Calculated properties

crystal & space group & system & method & remark & result \\
\hline
Al1 Nb1 O6 Pb2 & No. 25 & - & DFT (r2SCAN) & - & hole mass (harmonic mean over directions) 0.514 m_e \\
2H delafossite AgCoO$_2$ & - & +1.5% biaxial strain in the (0001) plane & DFT (PBEsol) & without LO-TO splitting & highest zone-center phonon 643 cm-1 \\
As3 B4 Bi5 In4 & No. 25 & - & DFT (PBEsol) & - & density 7.351 g/cm³; mean distance to the nearest neighbour 2.394 Å; lattice constant a 3.569 Å; lattice constant b 3.883 Å; lattice constant c 28.89 Å; mean distance from the Bi site to its 2 nearest neighbours 2.356 Å \\
Ba2 O6 Ti1 Zr1 & No. 123 & -1% biaxial strain in the (110) plane & DFT (PBEsol) & - & energy relative to the unstrained cell 3.396 meV/atom; mean in-plane stress, positive in tension -3.789 GPa \\
Se4 Sn1 Zr1 & No. 164 & - & rev-vdW-DF2 & doubtful: the gap is so narrow that the bands may be inverted & electron effective mass 0.41 m_e \\
O2 Sn1 Zn1 & No. 11 & - & rVV10 & - & lattice constant a 4.914 Å; lattice constant b 3.584 Å; lattice constant c 7.458 Å; density 5.585 g/cm³; mean distance to the nearest neighbour 2.051 Å; β of the conventional cell 102.0 ° \\
Co5 Fe3 & No. 25 & +0.75% uniaxial strain along [001] & DFT (PBE) & - & lattice constant a 2.814 Å; lattice constant b 4.012 Å; lattice constant c 8.094 Å; density 8.399 g/cm³; mean distance to the nearest neighbour 2.432 Å; shortest distance from Fe to its first shell of neighbours 2.411 Å \\
NaCl-type VH & - & - & DFT (PBEsol) & - & density of states within about 0.2 eV of the Fermi level 0.775 states/eV per atom; mean Fermi velocity 3.104 10⁵ m/s \\